DFT results

Se4 Ta5 V1 in Cmmm, no. 65 was studied in r2SCAN+rVV10 (remark: doubtful), where its density of states within about 0.4 eV of the Fermi energy equals 0.491 states/eV per atom.
Within r2SCAN+D3(BJ), La2GaSbTe6 in Cm (on the lattice of La2InSbTe6) is found to have a lowest zone-center optical phonon frequency (negative if imaginary) of 20.32 cm^-1.
Cu1 Ga1 La1 in Imm2, no. 44 (at the lattice parameters of LaPdGa) was studied in DFT-r2SCAN, where its electron-phonon resistivity at 300 K equals 66.8 μΩ cm.
Within DFT-r2SCAN, AgZnGaAl2 in I4mm is found to have a ρ × λ parallel to the c axis of 38.82 10⁻¹⁶ Ω m².